Calculated properties

At the r2SCAN meta-GGA level, Mo_Al at the Σ5 (210)[001] STGB of CsCl-type RuAl (solute on the Al site 2.1 Å away from the interface plane, boundary area of 1.19 nm² per solute atom) (remark: not checked against measurements) shows a segregation energy from a substitutional site in bulk RuAl (negative if bound) of 0.46 eV.